Q: What does DD-PBE0 give for H_i in a melt-quenched a-InGaZnO4 model, dT/dt = -3 K/ps during the quench (168-atom sample no. 3, Fermi level at the conduction band minimum, against ½H2) (remark: a learned potential made the glass; the activation energy is too high, to judge by measurements)?
A: The E_f + Em (lowest formation energy, long-range migration barrier), q = +1 is 0.68 eV.